First-principles data

compound	system	functional	remark	result
ZB gallium monoarsenide	Vac(As)-Zn(Ga) pair, spin magnetic moments of 0 and 1 μB in charge states 0 and -1, respectively, metastable in charge state 0	HISS	one charge is never the lowest (negative U); such values missed their lab check	vertical defect-to-conduction-band transition energy, initial charge -1 0.82 eV; vertical optical emission energy, defect to valence band, charge -1 before capture 0.90 eV
crystalline Si₃Ge (P-4m2) with 1.9×10²⁰ cm⁻³ of As impurities at 0.521% Si-site occupancy	ordered alloy, periodic neutral dopants, site beside 2 Si and 2 Ge, undoped r2SCAN lattice, site symmetry mm2, no SOC	TASK on r2SCAN geometries	the same calculation in HSE06 missed its lab check; another form is close in energy, and other methods may prefer it	theoretical Eg(charged) − Eg(neutral) for the undoped host with as many extra electrons in jellium -0.008 eV